Simulation summary

According to LDA, Sr2IrZn (#160) has a density of states N(E) averaged over approximately E_F ± 0.4 eV of 0.584 states/eV per atom. According to GGA-PBEsol, a neutral oxygen vacancy defect (VO) (site 4 of 4) in Sn3GeO8 (#47) (24-atom cell) has a computed largest E_g near the Fermi energy of 0.533 eV and a computed gap between the highest occupied and lowest unoccupied levels of 0.533 eV. According to HSE12s+SOC, the (110) surface of fluorite-type PtSn2 (Fm-3m) (6.8 Å film) has a vacuum work function of 4.51 eV. According to v2-sregTM, the (010) surface of Sr3SSe2 (Immm) (9.2 Å film) has a computed direct band gap of 2.491 eV. According to GGA-PBEsol, a neutral aluminum vacancy defect (VAl) (11-fold site) in Mn2Al5 (#166) (28-atom cell) has a density of states N(E) averaged over approximately E_F ± 0.4 eV of 0.712 states/eV per atom. According to PET-OMat-S (machine-learned potential), MnPd2Au (#123) has a formation energy of -0.29 eV/atom. According to r²SCAN, silicon substituting for carbon (SiC) (site 2 of 2) in Hf4GaC3 (#194) (1 in 18) has a substitution energy E_sub of 3.20 eV. At the LDA level, the (100) surface of CuIrS2 (C2/m) (5.8 Å film) (remark: doubtful: it includes the strain energy of another functional's geometry) shows a γ_surf of 1.09 J m⁻². At the optPBE-vdW level, HfZrIrGa3 (#160) shows a density of states N(E) averaged over approximately E_F ± 0.4 eV of 0.646 states/eV per atom. At the LDA level, Li5AgV2S6Se2 (#8) shows a hole effective mass m_h* harmonically averaged over directions of 1.434 m_e and a ΔE_mix vs. R3m Ag3VS3Se and R3m Li3VS3Se of -6.132 meV atom⁻¹. According to MACE-MPA-0 (machine-learned potential), Sr2CrO3 (#71) has an average volume per atom of 15.7 Å3/atom. At the GGA-PBEsol level, a neutral native calcium interstitial (Ca(i)) in Ca2Pt4Ga3Al (#115) (30-atom cell, from the pure elements) shows a formation energy of 2.71 eV. According to BEEF-vdW, neutral tin on the sulfur site (SnS) (site 2 of 2) in Sn3PS4F3 (#146) (33-atom cell, from the pure elements) (remark: doubtful: it includes the strain energy of another functional's geometry) has a formation energy of 2.19 eV. According to r²SCAN, Ta2Pd (P4/nmm) has an a-axis lattice constant of 3.287 Å, a c of 9.390 Å, a theoretical density of 15.33 g cm⁻³, a mean nearest-neighbour (NN) spacing of 2.750 Å and a minimum atomic pair distance r_min of 2.713 Å. At the rev-vdW-DF2 level, lutetium substituting for hafnium (LuHf) in HfZr3STe7 (#156) (1 in 4) (remark: doubtful: it includes the strain energy of another functional's geometry) shows a substitution energy E_sub of -0.55 eV. At the HSEsol level, a (10-10)-oriented film of CaMgAu2 (about 9 Å thick (on the ordered crystal's own axes), with Zn for the outermost Au) shows a computed VBM–CBM gap of 0.00 eV. At the r²SCAN level, a neutral native chlorine interstitial (Cl(i)) in CsPbBiCl6 (#149) (27-atom cell, from the pure elements) shows a formation energy of 0.27 eV. At the HSE03 level, Pd2Co8Ni (#12) shows a computed VBM–CBM gap of 0.00 eV. According to GGA-PBEsol, Zr8Al3In (#44) has a density of states N(E) averaged over approximately E_F ± 0.4 eV of 0.946 states/eV per atom, a shear modulus (VRH average) of 54.42 GPa, a polycrystalline Young's modulus (Hill) of 140.1 GPa, a highest Γ-point phonon frequency of the simulation cell of 299.5 cm⁻¹, a ΔE_mix vs. P63/mmc Zr2In and P63/mmc Zr2Al of 3.157 meV atom⁻¹ and a polycrystalline Poisson's ratio ν (Hill average) of 0.287. According to MACE-MPA-0 (machine-learned potential), Ti3Fe3As2P (#174) has a bulk elastic modulus of 183 GPa. At the HISS level, the (010) surface of Ag2TlAsS4 (I222) (10.1 Å film) shows an EA of 3.78 eV. At the GGA-PBEsol level, a neutral Au vacancy (site 2 of 3) in Sr2Au4ZnGe3 (P-4m2) (30-atom cell) shows a density of states N(E) averaged over approximately E_F ± 0.4 eV of 0.428 states/eV per atom. At the vdW-DF3-opt2 level, Zr2O (#136) shows a density of states N(E) averaged over approximately E_F ± 0.2 eV of 0.525 states/eV per atom. At the r²SCAN level, the (100) surface plane of Ni7Al (#139) (5.2 Å film) shows a γ_surf of 2.52 J m⁻². At the r²SCAN level, iron substituting for indium (FeIn) (site 4 of 4) in In2BAs3 (#156) (1 in 16) (remark: doubtful: the moment doesn't fit the electron count, so bands are partly filled on this k-mesh) shows a net spin magnetic moment per cell of 3.579 μB and a largest local magnetic moment (spin contribution) of 3.068 μB. According to PET-MAD-S 1.6 (machine-learned potential), a neutral silver vacancy defect (VAg) in Sc6CoAg2 (#38) (27-atom cell, from the pure elements) has a formation energy of 1.41 eV. According to r²SCAN, Hf3ZrN (#221) has an a-axis lattice constant of 4.509 Å. At the GW (G0W0 from PBEsol) level, scandium substituting for indium (ScIn) (site 1 of 2) in InAlN2 (#25) (1 in 12) shows a computed largest E_g near the Fermi energy of 1.864 eV and a computed gap between the highest occupied and lowest unoccupied levels of 1.864 eV. Experiment gives Al0.5In0.5N (alloy, wurtzite, P63mc) an optical gap of 2.56 eV (film, sputtered on sapphire, degenerate n-type 10^20-10^21 cm-3, Burstein-Moss shifted). According to GGA-PBEsol, W substituting for Ta in TaGe2 (P3212) (1 in 9) has a substitution energy E_sub of 1.08 eV. At the PET-OMat-S (machine-learned potential) level, Y3Ni2AuIn3 (#189) (remark: without LO-TO splitting) shows a highest-frequency Γ mode without LO–TO splitting of 174 cm⁻¹. At the LDA level, the (10-10) surface plane of Sc6ZnTe2 (#189) (20.0 Å film) shows a computed VBM–CBM gap of 0.00 eV. At the MVS level, the (100) surface plane of MoSi2-type Au2Al (6.7 Å film) shows a density of states N(E) averaged over approximately E_F ± 0.2 eV of 0.341 states/eV per atom.